TiNb2Ru3 in P4/mmm, no. 123, (101) slab, 11.6 Å film by PET-OMat-S (machine-learned potential) -> surface energy σ 2.37 J/m^2
Pd4Au4Bi in I4/mmm, no. 139, (100) slab, 8.7 Å film by r2SCAN+SOC -> surface energy σ 1.30 J/m^2
chalcopyrite copper gallium ditelluride, (110) slab, 6.4 Å film by LDA (remark: doubtful: it includes the strain energy of another functional's geometry) -> surface energy σ 0.54 J/m^2
K2NiF4-type dibarium stannate, (100) slab, 10.4 Å film by rigid-ion Morse (force field) -> surface energy σ 1.15 J/m^2
Fe2PtNi in R-3m, no. 166, (10-10) slab, 6.8 Å film by PBEsol -> surface energy σ 2.26 J/m^2
Y2IrGa3 in P63/mmc, no. 194, (10-10) slab, 9.4 Å film by MACE-MPA-0 (machine-learned potential) -> surface energy σ 1.12 J/m^2
Ca2NiWO6 in P21/c, (010) surface, 8.3 Å film by HSEsol (remark: doubtful: it includes the strain energy of another functional's geometry) -> surface energy σ 1.49 J/m^2
MgPbS2 in R-3m, no. 166, (11-20) slab, 7.8 Å film by N12 (remark: doubtful: it includes the strain energy of another functional's geometry) -> surface energy σ 0.32 J/m^2